Calculated properties

Compound & Space group & System & Method & Remark & Result \\
\hline
amorphous InGaZnO_x (In/Ga/Zn molar ratio 1/3/2) & - & O atom (bonded to 2 In and 1 Ga at 1.84 to 2.19 Å), defect-free, quenched sample 1 & HSE06 on r2SCAN geometries & such values missed their lab check; a learned potential made the glass & NQCC C_Q for ¹⁷O 3.94 MHz \\
indium gallium zinc oxide InGaZnO$_{4}$ & #10 & Sb atom occupying a Ga lattice site, with its cations ordered, net spin 1 μB at charge +1 and 0 μB at charge 0 & HSE06 + one-dimensional multiphonon theory & one charge is never the lowest (negative U); other routes probably dominate; such values missed their lab check badly, and real capture can be far faster & direct multiphonon-emission cross section for valence-band hole capture at 300 K, q = 0 6.3e-23 cm²; direct multiphonon-emission cross section for valence-band hole capture at 150 K, q = 0 4.3e-24 cm²; direct multiphonon-emission cross section for valence-band hole capture at 450 K, q = 0 5.8e-22 cm²; hole capture coefficient C$_{p}$ at 300 K by direct multiphonon capture, initial charge state 0 5.1e-16 cm³/s; apparent activation energy E$_{σ}$ for hole capture at charge 0, from the cross-section near 300 K 0.13 eV \\